Calculated properties

compound; space group; system; theory; remark; result
scandium nickel silicide ScNi₂Si₂; I4/mmm, #139; -; r²SCAN; not checked against measurements; "percentage Ni p character of the projected density of states at the Fermi level 2 %; percentage Ni d character of the projected density of states at the Fermi level 46 %"
yttrium–technetium neutral-atom pair in isolation; -; lowest electronic state found; scalar-relativistic r2SCAN; -; "energy of the next electron configuration found above the lowest at 1.8 Å separation 0.41 eV; energy of the next electron configuration found above the lowest at 2 Å separation 0.09 eV"
interstitial H at the coincidence interface of Si-terminated CoSi2(111) with bcc Ta(110); -; most stable interstitial site, one solute atom per 1.22 nm², matched at 5:8 surface cells, rotated by 24.7°, Ta strained by 0.5% and -1.5%; r²SCAN; "not checked against measurements; an idealized interface, with no sites tried inside the Ta"; energy of the segregated solute minus that of the solute at an interstitial site in bulk CoSi₂ -1.28 eV
reaction cyclo[CCCHCHCH]* → CCHCHCHC* on Al/Ir-terminated IrAl(110); -; -; rev-vdW-DF2; the barrier may be too low, as DFT didn't follow the whole path; "r‡(C–C), breaking bond 2.25 Å; imaginary frequency of the transition state (magnitude, rigid slab) 152 1/cm; net adsorbate charge at the transition state from Bader analysis -1.38 e; ZPE difference between transition state and initial state -0.06 eV"